Calculated properties

Formula & Space group & System & Method & Result \\
\hline
AgCNSe & Pnnm & +2.4% biaxial strain in the (010) plane & SevenNet-l3i5 (machine-learned potential) & strain energy E$_{s}$ 1.609 meV/atom; mean biaxial stress (tension positive) 0.434 GPa \\
ordered Ga$_{0.5}$Al$_{0.5}$Se & P-6m2 & -3% biaxial strain in the (0001) plane, other dimensions held & MACE-MPA-0+D3(BJ) (machine-learned potential) & strain energy E$_{s}$ 19.40 meV/atom; mean biaxial stress (tension positive) -4.644 GPa \\
ordered SnS$_{0.25}$Se$_{0.75}$ & C2/m & -1.6% uniaxial strain along [001] & SCAN & strain energy E$_{s}$ 1.384 meV/atom; applied uniaxial stress (σ > 0 for tension) -0.991 GPa \\
AgInSeTe & R3m & -2.4% biaxial strain in the (0001) plane & MACE-MPA-0 (machine-learned potential) & strain energy E$_{s}$ 7.142 meV/atom; mean biaxial stress (tension positive) -1.396 GPa \\
Ga$_{2}$Si$_{2}$O$_{7}$ & C2/m & -1.2% uniaxial strain along [001] & PET-OMat-S (machine-learned potential) & strain energy E$_{s}$ 1.097 meV/atom; applied uniaxial stress (σ > 0 for tension) -2.676 GPa \\
Mg$_{4}$Zn$_{3}$O$_{7}$ & R-3m & -1% biaxial strain in the (0001) plane & rigid-ion Morse (force field) & strain energy E$_{s}$ 2.181 meV/atom; mean biaxial stress (tension positive) -3.817 GPa \\
Sc$_{2}$IrNi$_{2}$Pt & C2/c & +3.38% shear strain between [001] and [010] & PET-OMat-S (machine-learned potential) & strain energy E$_{s}$ 4.107 meV/atom; stress in shear 2.501 GPa \\
MgSnP$_{2}$O$_{8}$ & C2/m & +0.5% biaxial strain in the (010) plane & DFT-PBEsol & strain energy E$_{s}$ 0.085 meV/atom; mean biaxial stress (tension positive) 0.683 GPa \\
SnIBr$_{2}$ & C2/m & -3% biaxial strain in the (001) plane, other dimensions held & rev-vdW-DF2 & strain energy E$_{s}$ 6.178 meV/atom; mean biaxial stress (tension positive) -0.814 GPa \\
ordered Cd$_{0.25}$Hg$_{0.75}$S & P-43m & -1.5% biaxial strain in the (110) plane & DFT-r2SCAN & strain energy E$_{s}$ 3.057 meV/atom; mean biaxial stress (tension positive) -1.183 GPa \\
BaCaSr2Zn2Bi4 & Cm, #8 & (001) biaxial strain, ε = +3% & DFT-PBEsol & strain energy E$_{s}$ 9.826 meV/atom; mean biaxial stress (tension positive) 1.628 GPa \\
Pd$_{5}$PbAs & P4/mmm & -2.4% biaxial strain in the (001) plane, other dimensions held & PET-MAD-S 1.6 (machine-learned potential) & strain energy E$_{s}$ 19.12 meV/atom; mean biaxial stress (tension positive) -8.212 GPa \\